First-principles data

| Formula | System | Method | Remark | Shortest interfacial H-Ir bond, adsorbate H to substrate Ir [angstrom] | Largest change in carbon-hydrogen bond length on adsorption [angstrom] | Largest change in carbon-nitrogen bond length on adsorption [angstrom] | Largest change in silicon-nitrogen bond length on adsorption [angstrom] |
|---|---|---|---|---|---|---|---|
| SiH2(NEt2)2 adsorbed on bare Ir(111) | coverage 0.63 per nm², intact | r²SCAN+rVV10 | at best metastable, as a reacted form is lower in r2SCAN+rVV10 | 1.89 | 0.082 | -0.040 | 0.035 |